DFT results

Compound; Symmetry; System; Method; Result; experimental value
NbHf₂LaN₄; R3̄m, rhombohedral; -; DFT (PBEsol); bulk modulus B0 240 GPa; -
Ti₂CN; P4/mmm, tetragonal; (001)-oriented surface; DFT (r2SCAN); surface formation energy 1.58 J/m²; -
BeMgF₄; I4̄, tetragonal; -; hybrid DFT (HSE06); V/N 20.0 Å3/atom; -
pyrite-type SiO₂; -; -; DFT (r2SCAN); "modulus of elasticity in shear 243 GPa; modulus of elasticity in tension 592 GPa"; "SiO2 (amorphous, fused silica): Young's modulus 72.4 GPa (298 K); SiO2 (amorphous, glass): shear modulus 31 GPa"
NbZrGe; P4/nmm, tetragonal; -; DFT (r2SCAN); formation energy per atom -0.77 eV/atom; -
Fe₇Mn₂Si₃; P1̄, triclinic; -; DFT (r2SCAN); "mass density 6.88 g cm⁻³; signed distance to the hull of all other phases (positive above) 78 meV per atom; E_coh 4.60 eV/atom; density of states at the Fermi level 0.62 per eV per atom"; -
Re₆La₄O₁₉; I23, cubic; (211)-oriented surface; r²SCAN+rVV10; surface formation energy 1.78 J/m²; -
CuMg2P2N5; Cmc21; -; DFT (r2SCAN); formation energy per atom -0.79 eV/atom; -